compound, system, functional, remark, result
clean wurtzite ZnO(10-10), "surface Zn atom (bonded to 3 O, and to O of the adsorbate; level with the adsorbate-free surface's top heavy atom) beside intact adsorbed EtOH, coverage 0.75 × 10¹⁴ cm⁻²", r²SCAN ΔSCF on r²SCAN+rVV10 geometries, -, ΔBE(Zn 2p3/2) vs. the substrate peak 0.20 eV; Zn 2p3/2 initial-state shift vs. the substrate line 0.00 eV; ΔBE_final(Zn 2p3/2) vs. substrate peak 0.20 eV
amorphous InGaZnO₄ with 6.9 OH groups/nm², "surface Zn atom (bonded to 4 O; 2.6 Å below the adsorbate-free surface's top heavy atom) beside the adsorbed product of the step O-H* + O-ZrCl3* → (O)2ZrCl2* + HCl (earlier: ZrCl4 binds at O-H and loses Cl as HCl), coverage 0.86 × 10¹⁴ cm⁻²", PBEsol ΔSCF on r²SCAN+rVV10 geometries, "its lab check passed, but had no case like this; one small patch, and a learned potential made the glass; the surface is metastable, as it has a lower form; the product may have lower forms", ΔBE(Zn 2p3/2) vs. the substrate peak 0.19 eV